{"compound": "InSnP", "space_group": "I4mm", "method": "r2SCAN meta-GGA", "N(E) within ~0.2 eV of EF [states/eV per atom]": 0.448, "⟨vF⟩ [10⁵ m/s]": 9.312}
{"compound": "AgZnAlSe₃", "space_group": "No. 8", "system": "71% unlike-species pairs, Cm ordering", "method": "HSE06 hybrid DFT", "lattice parameter a [Å]": 13.60, "lattice parameter b [Å]": 4.011, "c lattice constant [Å]": 5.938, "volumetric mass density [g cm⁻³]": 4.981, "mean nearest-neighbour (NN) spacing [Å]": 2.436}